{"formula": "the gas-phase ligand exchange RhH2F4 + SiH4 → RhH3F3 + SiH3F", "xc": "PBE0-D3(BJ)//ωB97X-D3(BJ)", "remark": "not checked against measurements; a species has a lower, rearranged form; a species is a high-lying quartet, not what would really form", "enthalpy of reaction at 298 K [kJ/mol]": -248.4}
{"formula": "unsupported (001) nanosheet comprising 6 cationic layers of m-HfO2 (P21/c)", "case": "2×1 cell, bare, doped with 2 La for Hf and 1 O vacancy per 53 Å² cell, dopants in the outermost cation layer", "xc": "r2SCAN+rVV10", "remark": "not checked against measurements; includes a lasting rearrangement of the host", "mean bond-vector displacement upon doping in cation plane 1 from the face nearest the dopants [angstrom]": 0.86, "mean bond-vector displacement upon doping in cation plane 2 from the face nearest the dopants [angstrom]": 0.20, "mean bond-vector displacement upon doping in cation plane 3 from the face nearest the dopants [angstrom]": 0.08, "mean bond-vector displacement upon doping in cation plane 4 from the face nearest the dopants [angstrom]": 0.04, "mean bond-vector displacement upon doping in cation plane 5 from the face nearest the dopants [angstrom]": 0.02, "mean bond-vector displacement upon doping in cation plane 6 from the face nearest the dopants [angstrom]": 0.01}
{"formula": "Ru(0001) slab with H adatoms in threefold fcc sites at full monolayer coverage", "case": "C atom (in C8H23N2Si; bonded to 3 H and C; 3.9 Å above the adsorbate-free surface's top heavy atom; one of 2 alike) of reacted SiH2(NEt2)2 (turned into C8H23N2Si (with H from the slab, on Ru)), coverage 0.63 per nm²", "xc": "r2SCAN ΔSCF on r2SCAN+rVV10 geometries", "remark": "not checked against measurements; other products may be lower", "initial-state part of the C 1s shift (relative to C bonded to 3 H and C in gaseous SiH2(NEt2)2, after adding the adsorbate-free surface's work function) [eV]": 1.22}
{"formula": "bilayer of GaSe-type GaInS2 (S-In-Ga-S from the bottom) on HfSe2 sliding from AbC AbbA to AbC BccB stacking", "case": "sites lettered from the bottom, anions in capitals, strained to a common lattice", "xc": "rev-vdW-DF2", "remark": "not checked against measurements", "in-plane lattice constant [angstrom]": 3.734, "change in the electrostatic potential rise from the vacuum below to the vacuum above [mV]": -39.8, "switchable out-of-plane polarization P_2D (half the absolute change in dipole per area) [pC/m]": 0.176}
{"formula": "BN", "sg": "F-43m", "case": "interstitial Mo, neutral, 1e20 defects/cm³, 300 K, relaxation-time approximation", "xc": "r2SCAN + T-matrix and Boltzmann transport", "remark": "this method missed its lab check", "50% accumulation frequency of the lattice thermal conductivity [THz]": 6.5, "phonon MFP at 50% thermal conductivity accumulation [nm]": 56}
{"formula": "amorphous In-Ga oxide (In:Ga = 2:1)", "case": "nearest metal to an H on metal at interstitial H (charge -1)", "xc": "HSE06 ΔSCF on r2SCAN geometries", "remark": "not checked against measurements; a learned potential made the glass; without the cell's charged background, about 0.2 eV higher per unit of positive charge; some sites aren't minima in HSE06; some sites include a lasting rearrangement of the glass; most sites probably have a lower form", "Ga 2p binding energy minus its mean value in the defect-free film (averaged over 11 Ga sites) [eV]": -0.36, "Ga 2p BE shift vs. the defect-free film's Ga mean (lowest of 11 Ga sites) [eV]": -0.69, "Ga 2p BE shift vs. the defect-free film's Ga mean (highest of 11 sites occupied by Ga) [eV]": -0.04, "ΔBE(Ga 2p) vs. the defect-free film's Ga mean, avg. of the 5 sites bonded to 3 O + 1 H [eV]": -0.36, "ΔBE(Ga 2p) vs. the defect-free film's Ga mean, avg. of the 5 sites bonded to 4 O + 1 H [eV]": -0.32}
{"formula": "splitting of In(OH)2(H2O)-OIn(OH)2(H2O) (model cluster for In2O3) at its In–O bond by the HF2⁻ anion together with the NH4⁺ cation in aqueous medium", "case": "3 further explicit waters, etchant at 1 mol/L, its parts already together, a path on which the metal first binds the new group", "xc": "PBE0-D3(BJ)/SMD//B3LYP-D4", "remark": "this method missed its lab check; the change with temperature is unreliable; the metal has fewer neighbors than in many solids, so may react far more easily than its film; the metal may hold too few waters; ωB97M-V's barriers on metals are below measured ones; forms with a further bridge, which can be much lower, were left out", "log10 of the reaction rate per bond in 1/s from the Eyring equation at 80 °C with the preassociated etchant complex at 1 M": 5.9}
{"formula": "F-doped 2H-MoS2 (P63/mmc, 6.25% of S sites substituted, 2.3×10²¹ cm⁻³)", "case": "bulk layered crystal, periodic array of neutral dopants, at the undoped r2SCAN+rVV10 lattice, a competing form, site symmetry 3m", "xc": "r2SCAN+rVV10", "remark": "not checked against measurements", "energy relative to the preferred form with site symmetry m [eV]": 0.12, "interatomic distance from F averaged over its first nearest neighbors (1NN) [angstrom]": 2.265, "displacement of the F atom from its ideal lattice site [angstrom]": 0.23, "M_tot per dopant [μ_B]": 1}